Simulation summary

Q: What does binary-encounter-Bethe (BEB) theory on G0W0 levels//ωB97X-D3(BJ) give for gaseous SnCl2(NHMe2) (name: dichloro(dimethylamine)tin) (remark: not checked against measurements)?
A: The 70 eV total electron ionisation (EI) cross-section is 20.1 Å², the 100 eV total electron ionisation (EI) cross-section is 19.1 Å², the 200 eV total electron ionisation (EI) cross-section is 14.6 Å², the 500 eV total electron ionisation (EI) cross-section is 8.30 Å² and the 1000 eV total electron ionisation (EI) cross-section is 4.96 Å².

Q: What does r2SCAN meta-GGA give for rhombohedral germanium monotelluride (GeTe) [No. 160] (polar rhombohedral structure, shear on the (11$\bar{2}$0) plane along [$\bar{1}$101], other stress components relaxed) (remark: the structure may change to another form before the highest stress)?
A: The normal strain ε$_{n}$ across the shear plane at γ = 5.7% is 6.0 %, the normal strain ε$_{n}$ across the shear plane at γ = 6.1% is 6.0 %, the normal strain ε$_{n}$ across the shear plane at γ = 7% is 6.7 %, the normal strain ε$_{n}$ across the shear plane at γ = 8.8% is 7.8 %, the normal strain ε$_{n}$ across the shear plane at γ = 10.5% is 9.4 % and the normal strain ε$_{n}$ across the shear plane at γ = 11.3% is 10.3 %.

Q: What does DD-r²SCAN give for a bismuth-on-indium substitution in cubic indium(III) phosphide [No. 216] (minimum-energy configuration at every charge state)?
A: The relaxation volume at charge +1, Fermi level at the top of the valence band is 13.2 Å³, the relaxation volume in charge state +1 with the Fermi level at the conduction band minimum is 27.2 Å³, the dΔE_f/dε for (001) in-plane biaxial strain (positive in tension), q = +1, ε$_{F}$ = 0 at the VBM is -53 meV/% and the strain derivative of the defect formation energy under uniaxial tension along [110], charge state +1, Fermi level at the VBM is -26 meV/%.

Q: What does r2SCAN meta-GGA give for a complex of one oxygen vacancy and 2 fluorine atoms near the interface of orthorhombic-phase Hf$_{0.5}$Zr$_{0.5}$O$_{2}$(100) on amorphous SiO$_{2}$ (d$_{int}$ = 1.9 Å (in a-SiO$_{2}$, from interface #1)) (remark: one site in one model; not checked against measurements)?
A: The ΔE$_{pass}$ vs. F$_{2}$ molecules (exothermic < 0), E$_{F}$ at midgap of o-Hf$_{0.5}$Zr$_{0.5}$O$_{2}$ is -7.72 eV and the passivation reaction energy (negative if exothermic) from 2 HF, releasing H2 (Fermi level at mid-gap of orthorhombic Hf0.5Zr0.5O2) is -2.08 eV.

Task: estimate the r²SCAN+rVV10 result for layered hexagonal (held flat) AlN with Zn on 8.33% of the cation sites and Hf on 8.33% of the cation sites (clamped to the wurtzite phase's (0001) plane at +1% biaxial strain, one quasi-random Al40Zn4Hf4N48 cell) (remark: not checked against measurements).
Answer: film energy relative to the wurtzite-type film 290.7 meV per formula unit

Task: estimate the DD-r²SCAN result for a defect pair of the hydrogen interstitial and a zirconium-on-lanthanum substitution in A-lanthana (minimum-energy configuration at every charge state) (remark: not checked against measurements).
Answer: (2+/0) thermodynamic transition level above the valence band edge 3.79 eV, d(E$_{T}$ − E$_{V}$)/dp, +2/0 level -4 meV/GPa and pressure coefficient of the (+2/0) transition level relative to the conduction band, as depth below the CBM 7 meV/GPa

Task: estimate the HSE06 hybrid DFT result for a defect pair of a gallium-on-zirconium substitution and a carbon-on-oxygen substitution in monoclinic zirconium dioxide [No. 14] (minimum-energy configuration at every charge state) (remark: the supercell may bias an open shell's anisotropy; not checked against measurements).
Answer: minimum eigenvalue of the elastic dipole tensor P(q = +2), electron chemical potential at the VBM (positive for a defect that expands the host) -0.2 eV, median eigenvalue of P$_{ij}$ for q = +2 and E$_{F}$ = E$_{v}$ (positive = lattice expansion) 4.6 eV and largest principal elastic dipole component, q = +2, Fermi level referenced to and set at the VBM (positive sign for lattice dilation) 10.1 eV

Task: estimate the DD-r²SCAN result for a vanadium-on-magnesium substitution in periclase (magnesia) (total magnetic moment 1 μB for q = +2 and 2 μB for q = +1) (remark: such values missed their lab check).
Answer: photon energy of vertical emission on electron capture at charge +2, if radiative 4.83 eV, vertical photoionisation energy for electron release from charge state +1 7.59 eV, vertical PL energy, valence band hole captured by the defect at q = +1 1.03 eV and E$_{opt}$ (vertical), hole photoionization to the valence band from charge +2 3.80 eV

Q: What does r²SCAN+rVV10 on rescaled r²SCAN geometries give for B trapped at a vacancy of Hf in cubic hafnium monocarbide (HfC) [No. 225] (4 C neighboring B, with off-lattice displacement of host C) (remark: not checked against measurements; the lone vacancy reconstructs, with host C displaced off the lattice sites)?
A: The E$_{b}$ of interstitial B to the vacancy (no ZPE, E$_{b}$ > 0 for attraction) is 5.14 eV and the E$_{b}$(B–vacancy) for interstitial B (positive = bound, incl. r²SCAN ZPE) is 5.18 eV.

Q: What does r²SCAN molecular dynamics give for one impact of a neutral 50 eV Ar atom on bare Si0.5Ge0.5(100), with buckled dimers (p(2×2)) (incident along the normal, aimed at a point 0.1 Å from the highest atom, which is Ge, on a line that passes 0.09 Å from Ge at the top and 1.84 Å from Ge 1.7 Å below the top, slab at 0 K) (remark: one trajectory, not a mean)?
A: The projectile–Ge d$_{min}$ over the whole run is 1.31 Å, the projectile–Si d$_{min}$ over the whole run is 3.11 Å, the maximum Si recoil energy in the slab is 11.75 eV and the maximum Ge recoil energy in the slab is 43.13 eV.

Task: estimate the harmonic transition-state theory on RPBE//rev-vdW-DF2 result for dissociation of adsorbed N$_{2}$ into 2 adsorbed N atoms on Al/Ru-terminated RuAl(110).
Answer: base-10 logarithm of the forward reaction rate constant in s⁻¹ at 200 °C -12.0, base-10 logarithm of the forward reaction rate constant in s⁻¹ at 300 °C -7.8, base-10 logarithm of the forward reaction rate constant in s⁻¹ at 400 °C -4.9, 300 °C reverse rate constant per site at unit coverages, log10(k/s⁻¹) -10.2 and log10 of the probability of reaction per surface impingement from the gas at 300 °C -18.9

Task: estimate the r²SCAN-D4/SMD//B3LYP-D4 result for the aqueous oxidation of the Si-H bond of Si-H on the dimer of a nine-atom cage cut from Si(100) and capped with H (a cluster model of silicon) by H2O2 with HF (microsolvated by 3 additional waters, 1 M etchant with its components preassociated, oxidation in a single step) (remark: this method missed its lab check; the change with temperature is unreliable).
Answer: lg(k/s⁻¹) per bond from Eyring theory at 80 °C and c(preassociated etchant) = 1 mol/L -3.0

Q: What does harmonic transition-state theory on RPBE//rev-vdW-DF2 give for the reaction Al(CH3CH(CH2)CH3)2(MeCp)* → Al(CH3CH(CH2)CH3)2* + (MeCp)* on Al-terminated D023-ZrAl3(110) (remark: the reactant is unbound in this method, so this means little)?
A: The base-10 logarithm of the forward reaction rate constant in s⁻¹ at 200 °C is 13.0, the base-10 logarithm of the forward reaction rate constant in s⁻¹ at 300 °C is 13.1 and the base-10 logarithm of the forward reaction rate constant in s⁻¹ at 400 °C is 13.1.

Q: What does rev-vdW-DF2//r²SCAN+rVV10 give for the reaction Zr(dmae)2* + F* + Hdmae(g) → Zr(dmae)3* + HF(g) (dmae = 2-dimethylaminoethoxide) at the added Zr atom (originally bonded to 6 F) on β-ZrF$_{4}$(100) slab with one ZrF$_{4}$ unit added (cell area 1.54 nm²) (remark: not checked against measurements)?
A: The reaction energy of the ligand's uptake is 0.03 eV.

Q: What does PBEsol on HSE06 geometries give for Al on Hf's site next to Al on Hf's site in HfO2 [Pca21] (charge -1, spin 1/2, about C1 symmetry, nucleus: Al with 6 O at 1.86 to 2.03 Å, part of the defect, 1.86 Å from the atom with the most spin) (remark: this charge is never the stable one; the electron may be partly the host's own; the isotropic part lacks core polarization)?
A: The a$_{iso}$(²⁷Al) is -25.4 MHz and the ²⁷Al anisotropic hyperfine constant b (A∥ = a + 2b) is 1.15 MHz.

Q: What does LAK on r²SCAN geometries give for an O atom (bonded to 2 In and 1 Ga at 1.82 to 2.19 Å) in In-Ga-Zn oxide (amorphous, 1:2:1 metal atomic ratio) (defect-free, melt-quenched sample 8) (remark: such values missed their lab check; a learned potential made the glass)?
A: The ¹⁷O QCC (C_Q) is 4.86 MHz.

Q: What does r2SCAN meta-GGA give for Ca on Al's site next to interstitial H in wurtzite AlN [P63mc] (net spin 1 μB at charge +1 and 0 μB at charge 0) (remark: such energies were too low in their lab check)?
A: The photon energy of vertical emission on electron capture at charge +1, if radiative is 4.15 eV and the E$_{opt}$ (vertical), hole photoionization to the valence band from charge +1 is 0.75 eV.

Q: What does r²SCAN-D4//rev-vdW-DF2 give for the sublimation Ga2(C5H10N)2(Me)4(s) → Ga2(C5H10N)2(Me)4(g) (C5H10N has SMILES [NH-]C1CCCC1) (molecular crystal, space group P21, hypothetical packing copied from the Al analogue) (remark: the same calculation in rev-vdW-DF2 missed its lab check on differences between like compounds)?
A: The electronic sublimation energy (no vibrational corrections) is 113.7 kJ mol⁻¹, the sublimation enthalpy ΔH$_{sub}$ at 298 K is 109.7 kJ mol⁻¹ and the dispersion component (D4) of the static energy of sublimation is 79.2 kJ mol⁻¹.

Task: estimate the ωB97X-D3(BJ) result for an intermediate of the gas-phase ligand exchange Mo(CH2CHCH2)Cp(CO)2 + SiH3N(CH3)2 → Mo(N(CH3)2)Cp(CO)2 + SiH3CH2CHCH2 (singlet spin state, has both the bonds the reaction breaks and those it forms, lies off the path).
Answer: Mo–C distance (bond broken in the reaction) 2.32 Å, MBO(Mo–C) for the bond broken during the reaction 1.22, Si–N distance (bond broken in the reaction) 2.20 Å, MBO(Si–N) for the bond broken during the reaction 0.36, Mo-N internuclear distance for the bond formed in going from reactants to products 2.26 Å and Mayer bond index of the Mo-N bond that the reaction creates 0.55

Task: estimate the rev-vdW-DF2 result for SiH$_{3}$SiHSiH$_{3}$ on Si-terminated TaSi$_{2}$(10$\bar{1}$2) with 9.2 Cl atoms per nm² preadsorbed (A = 1.53 nm²) (remark: the surface itself rearranges; the layer rearranges into a higher form than its reference, and a lower one may exist; the layer has a lower arrangement that the search missed; may include a further rebuilding of the surface; the layer is metastable).
Answer: shortest silicon-silicon bond from adsorbate to surface 2.38 Å, maximum Si-H bond length within the adsorbate 1.50 Å and d(Si–Si) in the adsorbate 2.35 Å

Task: estimate the PBE0-D3(BJ) on r²SCAN+rVV10 geometries result for the reaction Ti-O + NH3 → Ti-NH2 + H-O of one molecule with one Ti-O bond in SrTiO$_{3}$ with an amorphous structure (lowest obtained in a survey of bonds of the same type) (remark: barely checked against measurements; a learned potential made the glass; probably about 0.2 eV too low, to judge by coupled cluster on molecules; the search is unsure in glasses with a metal; the attacked bond doesn't fully break).
Answer: ΔE‡ (relative to the separated gas molecule and glass) 0.00 eV

Task: estimate the r²SCAN+rVV10//rev-vdW-DF2 result for the bond scission of adsorbed CH$_{3}$N(CH)CH$_{2}$ that gives CH$_{3}$NCH$_{2}$* and CH* on the Al-terminated (100) surface of NiAl (remark: not checked against measurements).
Answer: reaction energy for separately adsorbed reactants and products -0.61 eV

Q: What does r²SCAN+rVV10 give for the ligand transfer F* + Zn(C2H5)2 → C2H5* + ZnF(C2H5), which hands C2H5 to a top Al atom (originally bonded to 4 F and 2 O) on amorphous-state AlOF (cell area 1.39 nm²) (remark: not checked against measurements; one site of one small amorphous model; the ligand ends on another atom; the starting site has a lower form)?
A: The energy of reaction between the separated reactants and the separated products is 1.21 eV and the product desorption energy is 1.34 eV.

Q: What does HSE06 hybrid DFT give for a defect pair of a zirconium-on-aluminum substitution and a chlorine-on-oxygen substitution in alpha-aluminum oxide (charge 0, spin 1, about C1 symmetry, nucleus: O with 3 Al at 1.78 to 1.92 Å and 1 Zr at 2.11 Å, 2.11 Å from the atom with the most spin) (remark: the ground state is unsure)?
A: The ¹⁷O A-tensor eigenvalue of smallest magnitude is -2.60 MHz, the intermediate-magnitude principal value of the ¹⁷O hyperfine tensor is 3.82 MHz, the largest-magnitude principal value of the ¹⁷O hyperfine tensor is -4.88 MHz and the core spin-polarisation contribution to A$_{iso}$(¹⁷O) is 2.56 MHz.

Task: estimate the PBEsol on rescaled r²SCAN geometries result for cleavage through a sheet of Cl on N sites in the (10-10) plane of hexagonal tantalum mononitride (TaN) [No. 187] (WC-type lattice, Cl density 2.95 nm⁻² or 1 in 4 primitive plane cells, charge-neutral cell, cut between atomic layers 1.70 Å apart, exposing N on one side and Ta on the other) (remark: not checked against measurements; may be of another magnetic state; the clean faces are a reconstruction, which may need heat to form).
Answer: segregation energy per Cl atom from the bulk to the relaxed fracture surface (negative for an embrittler) -5.21 eV, relative shift of the relaxed separation work from the pure-crystal value -59.2 % and relaxed work of separation W$_{sep}$ (both surfaces combined) 1.715 J/m^2

Task: estimate the optB88-vdW//rev-vdW-DF2 result for the reaction HI* → H* + I* on Mo(110) precovered with 10.7 F per nm² (1.12 nm² cell) (remark: the same calculation in rev-vdW-DF2 missed its lab check on clean surfaces' barriers; the layer has a lower arrangement that the search missed; the layer rearranges into a higher form than its reference, and a lower one may exist; the saddle is mainly another motion than the bond's breaking; the clean surface's value is doubtful; the top lies below the separated reactants or products).
Answer: transition-state energy relative to that on the clean surface, both referenced to the gas phase 0.23 eV

Q: What does r²SCAN+rVV10 give for BaZrO$_{3}$ with the perovskite structure (coherently strained (110) film, biaxial ε$_{∥}$ = 0%, C2/c symmetry, referred to pseudocubic axes with b ≥ a) (remark: this method missed its lab check; its symmetry isn't settled; r2SCAN+rVV10 missed a lab check of how strain shifts anatase's soft mode)?
A: The soft-mode fraction of the ionic dielectric tensor component ε$_{ion}$,aa is 0.53 and the ratio of the soft-mode dielectric strength to the ionic permittivity along c is 0.53.

Task: estimate the r2SCAN meta-GGA result for Zn migration by the vacancy mechanism in Mo3Si [Pm-3n] (on Mo's site, paired with a vacancy of Mo).
Answer: net atomic charge of Zn from Bader analysis, lowest-energy state 0.22 e, magnetic moment of Zn in the lowest-energy state 0 Bohr magnetons, ground-state relaxation volume -5.7 Å³, nearest zinc-silicon separation in the lowest-energy state 2.58 Å and nearest zinc-molybdenum separation in the lowest-energy state 2.82 Å

Task: estimate the HISS result for a defect pair of a substitutional zinc atom and a substitutional antimony atom in diamond cubic silicon (total magnetic moment 1 μB for q = 0 and 0 μB for q = -1).
Answer: configuration coordinate displacement ΔQ for the 0/-1 transition 1.49 amu^½ Å and largest atom displacement on changing charge state, 0/-1 0.10 Å

Q: What does rev-vdW-DF2 give for the dissociation of adsorbed RuO(CH$_{2}$CHCHCH$_{2}$) into adsorbed Ru(CH$_{2}$CHCHCH$_{2}$) and O on O-precovered Ru(10$\bar{1}$5) (8.9 O atoms per nm²) (A = 1.35 nm²) (remark: this method missed its lab check on clean surfaces' barriers; the layer rearranges into a higher form than its reference, and a lower one may exist; the search may have missed a lower arrangement of the layer)?
A: The E$_{a}$ from the adsorbed reactant is 1.25 eV and the reverse activation barrier from the separately adsorbed products is 1.35 eV.

Task: estimate the r2SCAN meta-GGA result for a Zn atom (bonded to 5 O; 3.04 Å from the defect) at interstitial H (charge -1; as a hydroxyl; nearest metals Zn at 2.5 Å, Ga at 2.5 Å, Zn at 2.6 Å, Zn at 2.7 Å and Zn at 3.0 Å) in amorphous Ga-Zn oxide (Ga:Zn = 1:2) (remark: not checked against measurements; a learned potential made the glass; metals trap two of the electrons, and in HSE06 such forms are almost never as stable as charge +1; includes a lasting rearrangement of the glass; without the cell's charged background, about 0.2 eV higher per unit of positive charge; with the core hole its sign may differ).
Answer: initial-state contribution to the Zn 1s binding energy shift from the average over Zn atoms in the defect-free film 0.46 eV and initial-state ΔBE(Zn 1s) vs. the same atom without the defect 0.38 eV

Q: What does r2SCAN meta-GGA give for cleavage through a sheet of interstitial B in the (100) plane of cubic titanium mononitride (TiN) [No. 225] (areal density of B 2.79 per nm² (1 every 4 planar primitive cells), neutral cell, cut across a 2.12 Å interlayer gap, mixed Ti/N termination on each face)?
A: The rigid decohesion energy at an opening of 0.25 Å is 0.413 J/m^2, the rigid decohesion energy at an opening of 0.38 Å is 0.777 J/m^2, the rigid decohesion energy at an opening of 0.45 Å is 0.979 J/m^2, the rigid decohesion energy at an opening of 0.65 Å is 1.512 J/m^2, the rigid decohesion energy at an opening of 0.9 Å is 2.011 J/m^2 and the rigid decohesion energy at an opening of 1.4 Å is 2.458 J/m^2.